Computed values

Q: What does rev-vdW-DF2 give for CH3CHOH adsorbed on Mo(110) with a precoverage of 3.6 PF3 nm⁻² (supercell area of 1.12 nm²)?
A: The net Bader charge on the adsorbate is -0.34 e, the work function change on adsorption is -0.36 eV and the highest harmonic wavenumber of the adsorbate is 3492 cm-1.